Rh deposition on an Rh(111) substrate by thermal ALD with sequential exposures to RhH(PF3)4 and then NH3, doses: 10 Pa for 2 s then 100 Pa for 10 s, with 5 s purges by a mean-field microkinetic model on RPBE//rev-vdW-DF2 (worse than guessing on published processes) (remark: this model missed its lab check; no growth of Rh; that may be false, as this functional puts deposition too far uphill) → net Rh growth per cycle (100 °C) 0.00 atoms/nm², net Rh growth per cycle (200 °C) 0.00 atoms/nm², net Rh growth per cycle (300 °C) 0.00 atoms/nm², net Rh growth per cycle (400 °C) 0.00 atoms/nm²